Computed values

Compound  Symmetry  Theory  Density of electronic states at εF [per eV per atom]
scandium nickel silicide (Sc₃Ni₂Si₂)  Pbcm  DFT-r2SCAN  0.78
La₁₂Y₃Sc intermetallic  P4/mmm  DFT-r2SCAN  0.87